First-principles data

## tetragonal CuPt (P4/mmm), at a pressure of 3 GPa
MEAM (force field) results
volume: 13.3 Å³/atom

## tetragonal Al2FeMn (P4/mmm)
PET-OMat-S (machine-learned potential) results
bulk modulus: 141 GPa